{"formula": "a-Al2O3 (7.2 OH/nm²)", "case": "reaction O-H* + Si2H6 → O-SiH3* + SiH4, cell footprint 1.11 nm², gas pressure set to 10 Pa", "xc": "transition-state theory on HSE06-D3(BJ)//r2SCAN+rVV10", "remark": "r2SCAN+rVV10 missed its lab check on sticking probabilities; includes a surface proton's move; one patch of a glass that a learned potential made; other bonds change too; the slab has a lower form", "log10(net TOF / s⁻¹) at 150 °C, without competing reactions": -2.4, "log10(net TOF / s⁻¹) at 250 °C, without competing reactions": -1.9, "log10(net TOF / s⁻¹) at 350 °C, without competing reactions": -1.6, "log10(net TOF / s⁻¹) at 450 °C, without competing reactions": -1.4}
{"formula": "gaseous ScCl3(NH3)", "xc": "PBE0-D3(BJ)", "central-atom-to-ligand Sc-Cl distance [angstrom]": 2.299, "central-atom-to-ligand Sc-N distance [angstrom]": 2.253, "IAO charge on the central Sc [e]": 1.25, "Bader charge of the central Sc atom [e]": 2.00}